r2SCAN+rVV10 gives Y,Si-codoped polar orthorhombic (Pca2_1) HfO$_2$ with Y on 6.25% and Si on 3.12% of the cation sites and compensating vacancies on 1.56% of the O sites (zero stress, single Hf$_{29}$Y$_2$SiO$_{63}$ SQS, single domain, axis 1 ∥ long axis, axis 3 ∥ P (fluorite reference)) a clamped-ion piezoelectric constant e33 of 0.57 C/m², an internal-strain part of the piezoelectric constant e33 of -1.42 C/m² and a clamped-ion elastic constant C33 of 450 GPa.

r2SCAN+rVV10 gives a 3-atom Au cluster on Si(111), with one CH3 on each top Si atom (lowest form found, unreacted with the surface) (remark: this method missed its lab check) an energy per atom relative to the bulk metal of 2.15 eV and a binding energy per atom against free atoms (positive if bound) of 1.66 eV.

rev-vdW-DF2 gives *CNH → *CN + *H on NiSi$_2$(111) (Si-terminated) (remark: not checked against measurements) a reaction energy (each species adsorbed separately) of -0.31 eV.

r2SCAN gives an O atom (bonded to 1 In, 1 Ga and 1 Zn; to 1 In, 1 Ga and 2 Zn without the defect; 3.29 Å from the defect) at interstitial H (charge +1; as a hydroxyl; nearest metals Ga at 2.4 Å, Zn at 2.4 Å, Zn at 2.5 Å, Zn at 2.8 Å and Ga at 2.9 Å) in amorphous InGaZnO$_4$ (remark: not checked against measurements; a learned potential made the glass; without the cell's charged background, about 0.2 eV higher per unit of positive charge; with the core hole its sign may differ) an initial-state O 1s binding-energy shift (relative to its element's mean in the defect-free film) of 0.21 eV and an initial-state O 1s binding-energy shift (relative to the same atom without the defect) of -0.01 eV.

scalar-relativistic MP2 gives a single gas-phase pair of neutral B and Rb atoms (lowest state found, referenced to the free atoms) (remark: not checked against measurements) an interaction energy (0.4 Å apart) of 811.2 eV, an interaction energy (0.45 Å apart) of 590.1 eV, an interaction energy (0.5 Å apart) of 439.6 eV, an interaction energy (0.6 Å apart) of 261.3 eV, an interaction energy (0.7 Å apart) of 165.8 eV and an interaction energy (0.8 Å apart) of 107.9 eV.

ωB97M-V/SMD//B3LYP-D4 predicts that the aqueous cleavage of the Si-O bond of Si(CH2Cl)(OH)2-OSiH3 (a cluster model of a low-k film or a silane's monolayer) by water (3 further explicit waters, in pure water, associative path) (remark: this method missed its lab check) has an electronic energy of the product complex relative to the separated reactants of -25.0 kJ/mol.

r2SCAN-D4//ωB97X-D3(BJ) predicts that the gas-phase dissociative ionization e⁻ + c-C5HF7 → C5HF6 (SMILES F[C]1C(F)=CC(F)(F)C1(F)F) + F⁺ + 2 e⁻ (parent molecule: 1,3,3,4,4,5,5-heptafluorocyclopentene) has a thermochemical threshold energy at 0 K of 21.80 eV.

RPBE//rev-vdW-DF2 gives the dissociation step *CHC → *CH + *C on the (111) facet of Al$_3$Sc terminated by both Al and Sc an activation barrier from the adsorbed reactant of 1.23 eV.

PBEsol (partly with r2SCAN force constants) + T-matrix and Boltzmann transport predicts that potassium at the silicon position in 3C-SiC (q = +1, 2S = 2, no scattering by free electrons or holes) (remark: the same calculation in r2SCAN missed its lab check on dopants that give free carriers; the defect's scattering is probably a little low; leaves out scattering by the defect's spin or reorientation; may not be converged in the phonon mesh; rough, as it's largely extrapolated to long waves) has a lattice thermal conductivity at 300 K (1e21 defects/cm³) of 54.4 W/(m K).

harmonic transition-state theory on optB88-vdW//rev-vdW-DF2 gives SiCl* → Cl* + Si* on Rh(211) (remark: the same calculation in rev-vdW-DF2 missed its lab check on barriers) a log10 of the forward rate constant in s⁻¹ (200 °C) of 7.2, a log10 of the forward rate constant in s⁻¹ (300 °C) of 8.1, a log10 of the forward rate constant in s⁻¹ (400 °C) of 8.8 and a log10 of the backward rate constant in s⁻¹ (300 °C, per site at unit coverages) of 4.8.

PBEsol predicts that perovskite SrTiO3 ((111) film clamped to the lattice of BaSnO3, space group Cc, pseudocubic axes a ≤ b ≤ c) (remark: the same calculation in r2SCAN+rVV10 missed its lab check; the cell is polar, so this may be a frozen ferroelectric's response; r2SCAN+rVV10 missed a lab check of how strain shifts anatase's soft mode; omits the quantum motion that keeps real SrTiO3 non-polar) has a soft-mode frequency along a of 121 cm-1, a soft-mode frequency along b of 82 cm-1, a soft-mode frequency along c of 81 cm-1, a soft-mode share of the ionic permittivity along a of 0.34, a soft-mode share of the ionic permittivity along b of 0.19 and a soft-mode share of the ionic permittivity along c of 0.18.

transition-state theory on ωB97M-V//r2SCAN+rVV10 predicts that the reaction [C2F3O2]* + Mo(CO)6 → [C2F3O2]Mo(CO)5* + CO at a full inhibitor layer of CF3COOH (bound by CF3COOH + OH* → C2O2F3* + H2O; 3.4 per nm²) on amorphous SiO2 with 4.1 OH per nm² (1.45 nm² cell, gas at 10 Pa) (remark: not checked against measurements; one patch of a glass that a learned potential made; the slab has a lower form; with estimated vibrations) has a Arrhenius activation energy of desorption of the gaseous product (250 °C) of 0.05 eV and a log10 of the rate constant of desorption of the gaseous product in s⁻¹ (250 °C) of 13.0.

r2SCAN+rVV10//rev-vdW-DF2 gives Mo3Al8 [C2/m] a formation energy of -0.4 eV per atom.

ωB97M-V//ωB97X-D3(BJ) gives the electron-induced heterolytic dissociation LaCl$_3$(AsH$_3$) → LaCl$_3$⁻ + AsH$_3$⁺ in the gas phase (remark: not checked against measurements) a thermochemical threshold energy at 0 K of 8.91 eV.

HSE06 predicts that Rh on Hf's site in monoclinic HfO2 [P21/c] (net spin 1 μB at charge -2 and 0 μB at charge -3, in a metastable form at charge -2) (remark: such values missed their lab check) has an emission width at 0 K (electron capture at charge -2) of 0.47 eV.

RPBE//r2SCAN+rVV10 predicts that the etch step (*N)2(*NH)Si(OCH3) + HF(g) → (*N)2(*NH)SiF + CH3OH(g) (HF replacing OCH3) on β-Si3N4(0001) with 6.0 NH2 and 6.0 NH per nm² (1.50 nm² cell) (remark: not checked against measurements) has an adsorption energy before reaction (negative if bound) of -0.35 eV, a reaction energy (from the separated reactants to the separated products) of -0.87 eV, a reaction energy (from the separated reactants to the adsorbed products, before desorption) of -0.85 eV and a desorption energy of the gaseous product of -0.02 eV.

RPBE ΔSCF on r2SCAN+rVV10 geometries predicts that a Cl atom (bonded to Si, and to Ru of the surface) of intact adsorbed SiH2Cl2 on Ru(0001) with a quarter monolayer of atomic oxygen adsorbed at hcp hollows in a (2×2) arrangement (adsorbed at a surface density of 0.99 × 10¹⁴ per cm²) (remark: its lab check passed, but had no case like this; at best metastable, as a reacted form is lower) has a core-level Cl 2p3/2 binding energy (from the Fermi level, calibrated to one measured line) of 199.97 eV.

LDA predicts that ZrO$_2$:Gd,Nb (12.5 and 12.5 cat%, respectively) in the monoclinic P21/c phase (no applied stress, one SQS realization with cell contents Zr$_{24}$Gd$_4$Nb$_4$O$_{64}$) (remark: not checked against measurements) has an energy relative to the polar Pca21 phase of -17.6 meV per formula unit.

PBEsol on r2SCAN geometries predicts that the antiphase boundary with (110) as its boundary plane in cubic ZnTe [F$\bar{4}$3m] (n-type, carrier concentration 10×10²⁰ cm⁻³) (remark: not checked against measurements) has a fault energy of 721 mJ/m².

PBEsol on HSE06 geometries gives antimony at the aluminum position in alpha-Al$_2$O$_3$ [R$\bar{3}$c] (charge -1, spin 1/2, about C3 symmetry, nucleus: O with 3 Al at 1.81 to 1.92 Å and 1 Sb at 2.08 Å, 2.08 Å from the atom with the most spin, mean of 3 alike) an isotropic ¹⁷O hyperfine coupling a of 3.43 MHz, an axial ¹⁷O hyperfine coupling b (A∥ = a + 2b) of -3.69 MHz, a quadrupole coupling eQVzz/h of ¹⁷O of -1.99 MHz and a net spin on the atom (in its Voronoi cell) of 0.029 electrons.

r2SCAN predicts that an unsupported Ø 0.86 nm nanowire with [111] axial orientation, made of cubic Mo [Im$\bar{3}$m] (10-atom repeat unit) (remark: magnetic here, unlike the bulk, perhaps spuriously) has a mean change in bond length on relaxing from the ideal cut of -2.9 % and a largest distance between nuclei across the wire of 7.3 Å.

ωB97M-V/SMD//B3LYP-D4 with no outer waters gives the aqueous equilibrium [Ni(H2O)6]²⁺ + C6H12NO4⁻ ⇌ [Ni(C6H12NO4)(H2O)2]⁺ + 4 H2O (ligand, in any protonation state: bicinate) (remark: this method missed its lab check; the method's mean absolute error on like measurements is 8.1 log units) a log10 of the binding constant at 25 °C of 18.8 and a standard Gibbs energy of reaction at 25 °C of -107.5 kJ/mol.

a mean-field microkinetic model on rev-vdW-DF2 (worse than guessing on published processes) gives thermal ALD of NiSi on Ni/Si-terminated NiSi(111) from Ni(CH2CHCH2)Cp, then SiH4, then H2 (doses: 10 Pa for 2 s then 100 Pa for 10 s then 100 Pa for 10 s, with 5 s purges) (remark: this model missed its lab check; the model has no sink for the precursor's carbon, so any that stays limits growth; no growth of NiSi, with solid C favoured; that may be false, as this functional puts deposition too far uphill) a net Ni growth per cycle (200 °C) of 0.025 atoms/nm² and a net Si growth per cycle (200 °C) of 0.050 atoms/nm².

ωB97M-V//ωB97X-D3(BJ) gives gaseous SnF4(NH3) (name: amminetetrafluorotin) a F 2p share of the orbital emptied by vertical ionization of 48 %, a N 2p share of the orbital emptied by vertical ionization of 45 % and a root-mean-square radius of the orbital emptied by vertical ionization of 1.9 Å.